DFT results

r²SCAN gives monoclinic SrGeV2O8 in C2/c, no. 15 an E_form of -2.58 eV/atom.

r²SCAN predicts that CuMoO4-III has a NN Mo–O separation of 1.76 Å and a NN Cu–O separation of 1.93 Å.

r²SCAN predicts that monoclinic RbAu(IO3)4 in C2, no. 5 has a ∂E_g/∂p of 7.8 meV/GPa, a computed bandgap volume deformation potential α_V of -0.16 eV, a computed hydrostatic deformation potential of the lowest direct gap (dE/d ln V) of -0.51 eV and a hydrostatic bulk modulus of 20.2 GPa.

r²SCAN gives Cs2Na3H5 in C2/m a NN Na–H separation of 2.22 Å and a NN Cs–H separation of 3.11 Å.

r²SCAN gives FeRuTe4 in P2/m a B/G ratio of 1.36, a longitudinal wave velocity of 4.99 km/s, a transverse sound velocity of 3.04 km/s, an average speed of sound of 3.36 km/s, a T_D of 355 K and a minimal lattice thermal conductivity (k_min) of 0.78 W/m·K.

r²SCAN gives monoclinic Y2Ru2Si2B in C2/m, no. 12 a L* value of 72, a CIE a* of -3, a yellowness (b*) of 0.00 and a chroma in the CIE L*a*b* colour space of 3.

r²SCAN gives monoclinic Ce2Pt4Si2P in Cm, no. 8 a n(Ce 5d) per atom summed over filled states of 2.2, an E_F-referenced center of mass of the occupied Ce 5d partial DOS of -3.24 eV, a n(Ce 4f) per atom summed over filled states of 1.2, an E_F-referenced center of mass of the occupied Ce 4f partial DOS of -0.49 eV, a n(Pt 5d) per atom summed over filled states of 8.9 and an E_F-referenced center of mass of the occupied Pt 5d partial DOS of -3.96 eV.

r²SCAN predicts that monoclinic Mg2Au6Sn in C2/m, no. 12 has an average imaginary part of the interband relative permittivity (800–2500 nm) of 52.

r²SCAN predicts that monoclinic CsP2AtO8 in C2/m, no. 12 has an average electron effective mass of 1.10 mₑ.

r²SCAN gives tetragonal Ca3Zn2In in P4/mmm, no. 123 a bare Drude plasma energy of 5.85 eV, an unscreened plasma energy (minimum over polarisation directions) of 5.22 eV, an energy of the lowest-lying plasmon of 11.52 eV, a plasmonic quality factor −ε_1/ε_2 at 633 nm of 0.39, a fraction of incident sunlight absorbed by an opaque specimen of 32 % and a luminous transmittance T_lum for a 10 nm thin film of 35 %.

r²SCAN shifted to the HSE06 gap + spin-orbit coupling gives rhombohedral ThMgIr2H6 in R-3m, no. 166 a n(0) of 3.55, an electronic contribution to the dielectric constant of 12.6, an optical constant n at 589 nm of 4.61, a long-wavelength birefringence of 0.093, a 589 nm birefringence of 0.540 and an energy at which direct absorption first reaches 1 per micrometre of 1.65 eV.

r²SCAN gives V5Ru in Cmmm a stiffness coefficient c44 of 61.4 GPa, a stiffness coefficient c55 of 30.6 GPa and a stiffness coefficient c66 of 101 GPa.